When a neutral Ca interstitial (Ca(i)) in Sr2CaP4 (space group Cc) (28-atom cell, from the pure elements) is calculated with DFT-r2SCAN, the E_form is 1.49 eV.
We ran DFT-HSE06 on a Co substitutional on Si (Co(Si)) (next to 2 Si and 6 Zr) in ZrSi2 (space group C2/c) (1 in 20) and found that its density of states N(E) averaged over approximately E_F ± 0.4 eV is 0.187 states/eV per atom, its degree of spin polarisation around E_F is -0.95 %, its net spin magnetic moment per cell is 1.933 μ_B and its maximum spin magnetic moment on a single atom is 1.874 μ_B.
We ran AM05 on Si substituting for P (next to 4 Al) in In2Al3P2As3 (space group Cm) (1 in 6) (remark: doubtful: it includes the strain energy of another functional's geometry) and found that its ΔE_sub is 1.96 eV.
We ran GW (G0W0 from r²SCAN) on a S substitutional on O (S(O)) (site 3 of 9) in K3TaNb2O9 (space group Pm) (1 in 18) and found that its calculated maximum bandgap in the neighbourhood of the Fermi energy is 3.174 eV and its calculated energy separation between the highest filled and lowest empty states is 3.174 eV.